Crystal & Space group & System & Method & Result \\
\hline
MgBeMn2Al4Mo3O16 & P3m1 & - & HSE06 & calculated bandgap 2.4 eV \\
SrAg6Al4Ge2O12 & Cm & - & r2SCAN & modulus of rigidity (G) 50 GPa; Young's modulus of elasticity 130 GPa \\
TiP2O6S & Fdd2 & (010) slab & r2SCAN+rVV10 & E_surf 0.7 J/m² \\
Y3SiSe2 & Immm & - & r2SCAN & ρ_ph(300 K) along the best-conducting direction (r2SCAN) 17.11 uOhm cm; resistivity ratio of the least conductive to the most conductive direction at the r2SCAN level 1.22; r2SCAN electron-phonon resistivity at 77 K in the Ziman approximation 2.79 uOhm cm; r2SCAN relative temperature coefficient of the electron-phonon resistivity, d(ln ρ)/dT, at 300 K 0.369 % per K; electron mean free time in the Drude model at 300 K 15.6 fs; unscreened plasma frequency ω_p from the r²SCAN functional 4.02 eV \\
LiInTi2O6 & Pmc21 & - & r2SCAN & V/N 10 Å^3/atom \\
RbNaHgSnTe4 & I-4 & - & HSE06 & calculated bandgap 1.5 eV \\
BaCu2GeSe4 & P3121 & - & r2SCAN+rVV10 & lattice thermal conductivity κ_a at 300 K from r2SCAN BTE calculations 1.58 W m-1 K-1; lattice thermal cond. κ_latt ∥ b (T = 300 K, r2SCAN, Boltzmann eq.) 1.58 W m-1 K-1; c-axis phonon thermal conductivity κ_ph at T = 300 K (Boltzmann transport equation, r²SCAN meta-GGA) 1.69 W m-1 K-1; MFP below which phonons contribute 50% of κ_lat at 300 K (r²SCAN, BTE) 71.2 nm; mean κ_lat at 300 K with no phonon–isotope scattering (r2SCAN phonon BTE) 1.62 W m-1 K-1; four-phonon contribution to the total scattering rate of heat-carrying phonons at 300 K (BTE, r2SCAN) 7.3 % \\
InSbO3 & Pnma & - & r2SCAN+rVV10 & modulus of rigidity (G) 61 GPa; Young's modulus of elasticity 157 GPa \\